formula; space group; method; heat of formation [eV/atom]
Ba4YZnRuMoO12; Pmmn, orthorhombic; r2SCAN+U+rVV10; -2.7